Calculated properties

We ran r²SCAN on r²SCAN+rVV10 geometries on intact adsorbed O2 on (111) face of TiN with NH filling all positions of the missing next nitrogen layer (coverage 1.08 per nm²) (remark: an idealized termination; a bond of the surface opens) and found that its work function with the adsorbate is 4.15 eV.
We ran r²SCAN on r²SCAN+rVV10 geometries on intact adsorbed EtCOOH on clean cubic TaN(100) in a distorted geometry (coverage 0.65 per nm²) (remark: the thin slab distorts; the surface is metastable, as it has a lower form; at best metastable, as a reacted form is lower) and found that its work function with the adsorbate is 3.01 eV.
When reacted NO (split into N (on Ta) and O (on Ta)) on pristine Ta(110) (coverage 0.81 per nm²) is calculated with r²SCAN on r²SCAN+rVV10 geometries (remark: other products may be lower), the work function with the adsorbate is 4.70 eV.
When reacted BuSH (split into C4H9S (on Si) and H (on Si)) on pristine (010) facet of Pnma NiSi (smallest lattice constant b) (coverage 0.89 per nm²) is calculated with r²SCAN on r²SCAN+rVV10 geometries (remark: the thin slab distorts; the surface is metastable, as it has a lower form; other products may be lower), the work function with the adsorbate is 4.18 eV.
When the adsorbed product of the step AlMe2* → AlMe* + Me* (earlier: AlMe3 monomer dissociates at its bond to Me) on bare Ru(0001) (coverage 0.99 per nm²) is calculated with r²SCAN on r²SCAN+rVV10 geometries (remark: one Me had left the Al atom beforehand, which the equation doesn't show; the product may have lower forms), the work function with the adsorbate is 3.93 eV.
We ran r²SCAN on r²SCAN+rVV10 geometries on intact adsorbed Mo(NMe2)4 on pristine Mo(110) (coverage 0.89 per nm²) (remark: partly dissociated, with a bond stretched by over 18%) and found that its work function with the adsorbate is 2.90 eV.